Computed values

Formula, Space group, System, Theory, Remark, Result
Al₃Ir₂Ba₂, C2/m, -, r²SCAN, -, "L* value 75; CIE a* 1; b* (CIELAB color) 6; CIE 1976 a,b chroma 6"
CoCa₄O₆, R3̄c, -, r²SCAN+U, -, zz component of the Co electric-field-gradient tensor in its principal axis system 13.8 ×10²¹ V/m²; (Vxx − Vyy)/Vzz at the Co site 0.75; size of the Co NMR quadrupolar coupling CQ 140 MHz; highest Co NQR frequency 28.3 MHz; zz component of the O electric-field-gradient tensor in its principal axis system 10.1 ×10²¹ V/m²; (Vxx − Vyy)/Vzz at the O site 0.31
W₃BiTl₂O₁₂, R3̄m, -, r²SCAN, -, zz component of the W electric-field-gradient tensor in its principal axis system -15.5 ×10²¹ V/m²; (Vxx − Vyy)/Vzz at the W site 0.88
Sr2RhPd3Bi4, P-4m2, -, r²SCAN+rVV10, -, density of states at the Fermi energy including spin-orbit interaction 0.54 per eV per atom
Ni₂MnTi₃P₆O₂₄, R3, -, HSE, -, calculated energy band gap 2.14 eV
CaZn3Ge2, C2/m, -, r²SCAN, -, formation energy from the elements -0.26 eV atom⁻¹
YScGa6, P-6m2, -, r²SCAN, -, occupation n_4p per Ga atom 2.1; DOS-weighted average of E − EF over occupied Ga 4p states -3.70 eV
MnSO3, P21/c, -, r²SCAN+U shifted to the HSE06 gap, -, energy at which direct absorption first reaches 1 per micrometre 5.65 eV; calculated offset of the absorption onset above the band gap 0.05 eV; energy at which direct absorption first reaches 10 per micrometre 6.23 eV; optical absorption coefficient for vertical transitions at a wavelength of 589 nm 0.00 per μm; theoretical maximum power conversion efficiency of a 0.5 μm thick solar cell from direct absorption 0.0 %
V3SbO9, Cc, -, r²SCAN, -, E_hull 32 meV per atom; E_coh per atom 5.51 eV atom⁻¹; ρ 3.17 g/cm³; heat of formation with spin-orbit effects included -2.265 eV atom⁻¹
Mn3TiS6, R3, -, r²SCAN, -, plasma frequency ωp 0.97 eV; root-mean-square Fermi velocity 1.68 ×10⁵ m/s; ρ0λ product 96.7 ×10⁻¹⁶ Ω m²; lowest plasma frequency ωp 0.91 eV; highest plasma frequency ωp in any direction 1.08 eV; best-axis ρλ 80.0 ×10⁻¹⁶ Ω m²
CuNi₂Si, Fm3̄m, -, r²SCAN, -, volume 10.7 Å³ per atom
ZrK₂Si₃O₉, P6₃/m, -, r²SCAN, -, m*_DOS (electrons) 0.54 m0; Nc at 300 K 9.9e+18 cm^-3; energy separation to the next conduction band 0.17 eV; effective mass of holes 5.8 m0; density of states effective mass of holes 11 m0; Nv at 300 K 8.6e+20 cm^-3
titanium diphosphide, P4/nmm, -, r²SCAN, -, spectral reflectance R(λ) at 450 nm 57 %; spectral reflectance R(λ) at 550 nm 56 %; spectral reflectance R(λ) at 633 nm 54 %; spectral reflectance R(λ) at 650 nm 54 %
Ga₃Co₂V, P4/mmm, -, r²SCAN, "With all its spins parallel, the crystal lies 45 meV per spin above this order in r2SCAN, which is far less than in the model. So its spins don't follow the model, and none of these values can be relied on", average spin moment per V atom including induced moments 1.74 μ_B; average spin moment per Co atom including induced moments 0.68 μ_B
Ta₄YbNa₃O₁₂, Pm, -, r²SCAN, -, density of electronic states at εF 0.20 per eV per atom
AuPdTiMg, F4̄3m, recoil-free γ-ray resonance absorption by gold-197, r²SCAN, -, Au quadrupole splitting 0.00 mm/s